Simulation summary

## rutile GeO2, N_{O} center, substituted fraction x = 1/16
DFT (r2SCAN) results
net spin moment of the cell: 1 μB
largest spin moment on one atom: 0.666 μB

## MnS in R-3m, neutral B interstitial, 28-atom cell
RPBE results
net spin moment of the cell: 3 μB
largest spin moment on one atom: 4.235 μB

## PbCdSSe in #160, neutral V_{Pb} center, 28-atom supercell
optB88-vdW results
remark: doubtful
net spin moment of the cell: 0.378 μB
largest spin moment on one atom: 0.038 μB

## Ba2LaSbO6 in #148, N_{O} center, substituted fraction x = 1/24
r2SCAN+D3(BJ)-ATM results
net spin moment of the cell: 1 μB
largest spin moment on one atom: 0.643 μB

## YAgO2 in #194, Cd_{Ag} center, biaxially strained by +1.2% in the ordered crystal's own (0001) plane, 1 out of 8
DFT (PBE) results
net spin moment of the cell: 0.939 μB
largest spin moment on one atom: 0.160 μB

## ordered In0.5Ga0.5AlO3 in #146, neutral V_{Al} center (site 1 of 2), 40-atom supercell
DFT (PBEsol) results
net spin moment of the cell: 3 μB
largest spin moment on one atom: 0.344 μB

## SbVSe4 in #187, Sn_{V} center, biaxially strained by +2% in the ordered crystal's own (0001) plane, 1 out of 4
DFT (PBE) results
remark: doubtful
net spin moment of the cell: 3.533 μB

## ordered CdS0.5Se0.5 in #160, P_{S} center, substituted fraction x = 1/7
DFT (PBEsol) results
remark: doubtful: the moment doesn't fit the electron count, so bands are partly filled on this k-mesh
net spin moment of the cell: 0.756 μB
largest spin moment on one atom: 0.084 μB

## double perovskite Ba2MgWO6, Cu_{Mg} center, substituted fraction x = 1/4
DFT (PBEsol) results
net spin moment of the cell: 0.999 μB
largest spin moment on one atom: 0.606 μB

## Rb2Sn2O3 in #166, Ca_{Rb} center (site 1 of 2), substituted fraction x = 1/8
hybrid DFT (HSE06) results
remark: doubtful
net spin moment of the cell: 1 μB

## TiSiO4 in #216, In_{Ti} center, substituted fraction x = 1/4
DFT (PBEsol) results
net spin moment of the cell: 0.999 μB
largest spin moment on one atom: 0.103 μB

## chalcopyrite AgAlTe2, Sn_{Al} center, 10% Sn-doped
DFT (LDA) results
remark: doubtful
net spin moment of the cell: 0.264 μB
largest spin moment on one atom: 0.033 μB